First-principles data

unsupported 6-cation-layer ZrO2 (100) slab cleaved from the monoclinic P21/c phase, double-sided HF adsorption, 2 per side per 28 Å² cell / PBEsol on r2SCAN+rVV10 geometries (remark: not checked against measurements; sensitive to the arrangement of H) / abs. face-to-face vacuum-level offset 0.00 eV
freestanding ZnO thin film with (10-10) orientation and 6 cation layers derived from the wurtzite structure (P63mc), 2 by 1 cell, each surface having taken up 2 NH3 for every 34 Å² / LDA on r2SCAN+rVV10 geometries (remark: not checked against measurements; sensitive to the arrangement of H) / abs. face-to-face vacuum-level offset 0.01 eV